When Mn2CoGa in P4mm (at the lattice parameters of Mn2CoAl) is calculated with PBEsol+DMFT, the long-time d-shell moment in the paramagnet (maximum over sites) is 3.411 Bohr magnetons and the maximum short-time (τ = 0) d-shell moment is 3.604 Bohr magnetons.

We ran PBEsol+DMFT on TiAl3-type VPd3 and found that its long-time d-shell moment in the paramagnet (maximum over sites) is 1.069 Bohr magnetons, its maximum short-time (τ = 0) d-shell moment is 2.211 Bohr magnetons and its quasiparticle mass enhancement is 1.823.

When CoSi2 in I4/mcm is calculated with PBEsol+DMFT, the long-time d-shell moment in the paramagnet (maximum over sites) is 0.051 Bohr magnetons, the maximum short-time (τ = 0) d-shell moment is 1.321 Bohr magnetons and the quasiparticle mass enhancement is 1.153.

We ran PBEsol+DMFT on LaRuRh in Imma and found that its long-time d-shell moment in the paramagnet (maximum over sites) is 0.130 Bohr magnetons, its maximum short-time (τ = 0) d-shell moment is 1.573 Bohr magnetons and its quasiparticle mass enhancement is 1.183.

We ran PBEsol+DMFT on WTiSiC3 in P3m1 and found that its long-time d-shell moment in the paramagnet (maximum over sites) is 0.098 Bohr magnetons, its maximum short-time (τ = 0) d-shell moment is 1.468 Bohr magnetons and its quasiparticle mass enhancement is 1.045.

When IrPtNiAl3 in P4mm is calculated with PBEsol+DMFT, the long-time d-shell moment in the paramagnet (maximum over sites) is 0.034 Bohr magnetons, the maximum short-time (τ = 0) d-shell moment is 0.919 Bohr magnetons and the quasiparticle mass enhancement is 1.056.

When RuIr2 in I4/mmm is calculated with PBEsol+DMFT, the long-time d-shell moment in the paramagnet (maximum over sites) is 0.102 Bohr magnetons, the maximum short-time (τ = 0) d-shell moment is 1.583 Bohr magnetons and the quasiparticle mass enhancement is 1.072.

We ran PBEsol+DMFT on LaNiGe in I4_1md and found that its long-time d-shell moment in the paramagnet (maximum over sites) is 0.073 Bohr magnetons, its maximum short-time (τ = 0) d-shell moment is 1.010 Bohr magnetons and its quasiparticle mass enhancement is 1.184.

When BaIrNiCu in R3m is calculated with PBEsol+DMFT, the long-time d-shell moment in the paramagnet (maximum over sites) is 0.182 Bohr magnetons, the maximum short-time (τ = 0) d-shell moment is 1.004 Bohr magnetons and the quasiparticle mass enhancement is 1.239.

When YTi3 in Cmcm is calculated with PBEsol+DMFT, the long-time d-shell moment in the paramagnet (maximum over sites) is 0.189 Bohr magnetons, the maximum short-time (τ = 0) d-shell moment is 1.690 Bohr magnetons and the quasiparticle mass enhancement is 1.223.

We ran PBEsol+DMFT on WVSi2C4 in P3m1 and found that its long-time d-shell moment in the paramagnet (maximum over sites) is 0.165 Bohr magnetons, its maximum short-time (τ = 0) d-shell moment is 1.705 Bohr magnetons and its quasiparticle mass enhancement is 1.094.

We ran PBEsol+DMFT on Rb2PdF3I in Amm2 and found that its long-time d-shell moment in the paramagnet (maximum over sites) is 0.004 Bohr magnetons and its maximum short-time (τ = 0) d-shell moment is 0.809 Bohr magnetons.

When WMo2S2Se4 in Cm is calculated with PBEsol+DMFT, the long-time d-shell moment in the paramagnet (maximum over sites) is 0.000 Bohr magnetons and the maximum short-time (τ = 0) d-shell moment is 1.750 Bohr magnetons.

When VPb2I6 in C2/m (at the lattice parameters of VSn2I6) is calculated with PBEsol+DMFT, the long-time d-shell moment in the paramagnet (maximum over sites) is 3.009 Bohr magnetons and the maximum short-time (τ = 0) d-shell moment is 3.090 Bohr magnetons.

We ran PBEsol+DMFT on MnNbVO6 in P1 and found that its long-time d-shell moment in the paramagnet (maximum over sites) is 4.741 Bohr magnetons and its maximum short-time (τ = 0) d-shell moment is 4.769 Bohr magnetons.

We ran PBEsol+DMFT on TiIr2Ga in P4/mmm and found that its long-time d-shell moment in the paramagnet (maximum over sites) is 0.121 Bohr magnetons, its maximum short-time (τ = 0) d-shell moment is 1.530 Bohr magnetons and its quasiparticle mass enhancement is 1.083.